PBEsol on rescaled r2SCAN geometries predicts that a free-standing 0.49 nm diameter [110] nanowire of IrAl in Pm-3m (6 atoms per repeat, as Al3Ir3) (remark: not checked against measurements) has an E − E_bulk per atom at 0 K of 2.025 eV/atom and an effective surface energy γ_eff at 0 K (excess energy per nominal area) of 2.98 J/m².

r2SCAN gives a freestanding 2.9 nm (100) film of CuAl2 in #140 (29-atomic-layer slab with two Al-terminated surfaces, each cleaved 1.09 Å above the underlying Al layer) (remark: not checked against measurements) an E − E_bulk per atom (0 K, μ of excess atoms set to that of metallic Al) of 0.079 eV/atom and an excess energy per unit nominal surface area at 0 K with metallic aluminum as the reference for surplus atoms of 1.28 J/m².

PBEsol gives a freestanding [100]-oriented nanowire, 0.63 nm in diameter, of Pt in #225 (8 atoms/cell) (remark: not checked against measurements) an E − E_bulk per atom at 0 K of 1.550 eV/atom and an effective surface energy γ_eff at 0 K (excess energy per nominal area) of 2.58 J/m².

r2SCAN gives a freestanding [111]-oriented nanowire, 0.75 nm in diameter, of Nb in #229 (7 atoms/cell) (remark: not checked against measurements; magnetic here, unlike the bulk, perhaps spuriously) an E − E_bulk per atom at 0 K of 1.450 eV/atom and an effective surface energy γ_eff at 0 K (excess energy per nominal area) of 2.39 J/m².

RPBE on rescaled r2SCAN geometries predicts that a freestanding [2-1-10]-oriented nanowire, 0.8 nm in diameter, of Ru in #194 (10 atoms/cell) (remark: not checked against measurements) has an E − E_bulk per atom at 0 K of 1.228 eV/atom and an effective surface energy γ_eff at 0 K (excess energy per nominal area) of 2.84 J/m².

RPBE on rescaled r2SCAN geometries predicts that a freestanding 0.88 nm (111) film of Rh in #225 (4-atomic-layer-thick film) (remark: not checked against measurements) has an E − E_bulk per atom at 0 K of 0.361 eV/atom and an effective surface energy γ_eff at 0 K (excess energy per nominal area) of 1.80 J/m².

RPBE on rescaled r2SCAN geometries gives a freestanding 1.3 nm (100) film of TiSi in #62 (16 atomic layers, Ti termination top and bottom, bulk-truncated d_12(Ti–Si) = 0.86 Å) (remark: not checked against measurements) an E − E_bulk per atom at 0 K of 0.308 eV/atom and an effective surface energy γ_eff at 0 K (excess energy per nominal area) of 2.13 J/m².

r2SCAN gives a freestanding 1.18 nm (111) film of Mo in #229 (13-atomic-layer-thick film) (remark: not checked against measurements) an E − E_bulk per atom at 0 K of 0.534 eV/atom and an effective surface energy γ_eff at 0 K (excess energy per nominal area) of 3.23 J/m².

RPBE on rescaled r2SCAN geometries gives a freestanding 0.59 nm (001) film of NbAs in #109 (4 atomic planes, top and bottom surfaces differ, upper one terminated by Nb) (remark: not checked against measurements) an E − E_bulk per atom at 0 K of 0.659 eV/atom and an effective surface energy γ_eff at 0 K (excess energy per nominal area) of 1.73 J/m².

PBEsol on rescaled r2SCAN geometries predicts that a freestanding 0.23 nm (100) film of ZrN in #225 (1-atomic-layer slab) (remark: not checked against measurements) has an E − E_bulk per atom at 0 K of 1.327 eV/atom and an effective surface energy γ_eff at 0 K (excess energy per nominal area) of 2.05 J/m².

PBEsol on rescaled r2SCAN geometries predicts that a freestanding [100]-oriented nanowire, 0.62 nm in diameter, of TaAs in #109 (6 atoms per unit cell, composition Ta3As3) (remark: not checked against measurements) has an E − E_bulk per atom at 0 K of 1.040 eV/atom and an effective surface energy γ_eff at 0 K (excess energy per nominal area) of 1.51 J/m².

PBEsol on rescaled r2SCAN geometries gives a freestanding 0.47 nm (110) film of Ta in #229 (2-atomic-layer-thick film) (remark: not checked against measurements) an E − E_bulk per atom at 0 K of 1.247 eV/atom and an effective surface energy γ_eff at 0 K (excess energy per nominal area) of 2.62 J/m².

r2SCAN on rescaled PBEsol geometries gives a freestanding [110]-oriented nanowire, 0.66 nm in diameter, of CoAl in #221 (12 atoms per unit cell, composition Al6Co6) (remark: not checked against measurements) an E − E_bulk per atom at 0 K of 1.221 eV/atom and an effective surface energy γ_eff at 0 K (excess energy per nominal area) of 2.86 J/m².

r2SCAN gives a freestanding [100]-oriented nanowire, 0.65 nm in diameter, of Al3Sc in #221 (8 atoms per unit cell, composition Al6Sc2) (remark: not checked against measurements) an E − E_bulk per atom at 0 K of 1.128 eV/atom and an effective surface energy γ_eff at 0 K (excess energy per nominal area) of 1.73 J/m².

RPBE on rescaled r2SCAN geometries gives a free-standing 1 nm diameter [0001] nanowire of Os in P63/mmc (24 atoms per repeat) (remark: not checked against measurements) an E − E_bulk per atom at 0 K of 1.307 eV/atom and an effective surface energy γ_eff at 0 K (excess energy per nominal area) of 3.65 J/m².

PBEsol on rescaled r2SCAN geometries gives a freestanding 0.21 nm (100) film of Cu3Al in #59 (thickness of 1 atomic layer, axes chosen so that b is longer than a) (remark: not checked against measurements) an E − E_bulk per atom at 0 K of 0.978 eV/atom and an effective surface energy γ_eff at 0 K (excess energy per nominal area) of 1.37 J/m².

RPBE on rescaled PBEsol geometries predicts that a freestanding 1.78 nm (0001) film of Co in #194 (9-atomic-layer-thick film) (remark: not checked against measurements) has an E − E_bulk per atom at 0 K of 0.142 eV/atom and an effective surface energy γ_eff at 0 K (excess energy per nominal area) of 1.86 J/m².

PBEsol on rescaled r2SCAN geometries gives a free-standing 0.75 nm thick (110) film of TiN in Fm-3m (5 atomic layers) (remark: not checked against measurements) an E − E_bulk per atom at 0 K of 0.476 eV/atom and an effective surface energy γ_eff at 0 K (excess energy per nominal area) of 3.05 J/m².

RPBE on rescaled r2SCAN geometries predicts that a freestanding 4.04 nm (100) film of Ir in #225 (21-atomic-layer-thick film) (remark: not checked against measurements) has an E − E_bulk per atom at 0 K of 0.118 eV/atom and an effective surface energy γ_eff at 0 K (excess energy per nominal area) of 2.62 J/m².

RPBE on rescaled r2SCAN geometries predicts that a freestanding 1.46 nm (100) film of PtAl in #198 (thickness 12 atomic layers, two mixed Al/Pt surfaces, each cut 0.92 Å above the underlying Al/Pt layer) (remark: not checked against measurements) has an E − E_bulk per atom at 0 K of 0.157 eV/atom and an effective surface energy γ_eff at 0 K (excess energy per nominal area) of 1.23 J/m².

PBEsol on rescaled r2SCAN geometries predicts that a freestanding 0.76 nm (110) film of Cu in #225 (6-atomic-layer-thick film) (remark: not checked against measurements) has an E − E_bulk per atom at 0 K of 0.356 eV/atom and an effective surface energy γ_eff at 0 K (excess energy per nominal area) of 1.90 J/m².

RPBE on rescaled r2SCAN geometries predicts that a free-standing 0.43 nm thick (100) film of Mo2N in I41/amd (2 atomic layers) (remark: not checked against measurements) has an E − E_bulk per atom at 0 K of 0.575 eV/atom and an effective surface energy γ_eff at 0 K (excess energy per nominal area) of 1.62 J/m².

PBEsol on rescaled r2SCAN geometries predicts that a freestanding 1.36 nm (110) film of MoSi2 in #139 (6-atomic-layer-thick film) (remark: not checked against measurements) has an E − E_bulk per atom at 0 K of 0.299 eV/atom and an effective surface energy γ_eff at 0 K (excess energy per nominal area) of 2.45 J/m².

PBEsol on rescaled r2SCAN geometries predicts that a freestanding 0.59 nm (101) film of WSi2 in #139 (6 atomic layers, Si termination top and bottom, bulk-truncated d_12(Si–W) = 0.99 Å) (remark: not checked against measurements) has an E − E_bulk per atom at 0 K of 0.707 eV/atom and an effective surface energy γ_eff at 0 K (excess energy per nominal area) of 2.51 J/m².

r2SCAN predicts that a freestanding [100]-oriented nanowire, 0.6 nm in diameter, of TaP in #109 (6 atoms per unit cell, composition Ta3P3) (remark: not checked against measurements) has an E − E_bulk per atom at 0 K of 1.236 eV/atom and an effective surface energy γ_eff at 0 K (excess energy per nominal area) of 1.89 J/m².

RPBE on rescaled r2SCAN geometries gives a freestanding [111]-oriented nanowire, 0.47 nm in diameter, of Ag in #225 (7 atoms/cell) (remark: not checked against measurements; run without spin, though it may be magnetic) an E − E_bulk per atom at 0 K of 0.742 eV/atom and an effective surface energy γ_eff at 0 K (excess energy per nominal area) of 0.76 J/m².

r2SCAN predicts that a free-standing 2.92 nm thick (110) film of W in Im-3m (13 atomic layers) (remark: not checked against measurements) has an E − E_bulk per atom at 0 K of 0.241 eV/atom and an effective surface energy γ_eff at 0 K (excess energy per nominal area) of 3.53 J/m².

RPBE on rescaled r2SCAN geometries predicts that a free-standing 0.57 nm diameter [010] nanowire of Ni2Si in Pnma (9 atoms per repeat, as Ni6Si3) (remark: not checked against measurements) has an E − E_bulk per atom at 0 K of 0.921 eV/atom and an effective surface energy γ_eff at 0 K (excess energy per nominal area) of 1.91 J/m².

r2SCAN gives a freestanding 0.44 nm (100) film of CoSi in #198 (thickness 8 atomic layers, two mixed Co/Si surfaces, each cut 0.87 Å above the underlying Co/Si layer) (remark: not checked against measurements; the relaxation wasn't fully converged; magnetic here, unlike the bulk, perhaps spuriously) an E − E_bulk per atom at 0 K of 0.596 eV/atom and an effective surface energy γ_eff at 0 K (excess energy per nominal area) of 1.99 J/m².

PBEsol on rescaled r2SCAN geometries predicts that a freestanding 0.85 nm (001) film of TiSi2 in #70 (a < b < c, 4 atomic layers thick) (remark: not checked against measurements) has an E − E_bulk per atom at 0 K of 0.440 eV/atom and an effective surface energy γ_eff at 0 K (excess energy per nominal area) of 2.16 J/m².

RPBE on rescaled r2SCAN geometries gives a freestanding 0.65 nm (11-20) film of Pd2Si in #189 (10-atomic-layer slab with inequivalent surfaces, Pd termination on top, cleaved 0.44 Å above the next Pd layer) (remark: not checked against measurements) an E − E_bulk per atom at 0 K of 0.354 eV/atom and an effective surface energy γ_eff at 0 K (excess energy per nominal area) of 1.27 J/m².

PBEsol on rescaled r2SCAN geometries gives a freestanding 0.77 nm (111) film of RhAl in #221 (atomic layers: 9, termination: Al on both faces) (remark: not checked against measurements) an E − E_bulk per atom (0 K, μ of excess atoms set to that of metallic Al) of 0.356 eV/atom and an excess energy per unit nominal surface area at 0 K with metallic aluminum as the reference for surplus atoms of 1.68 J/m².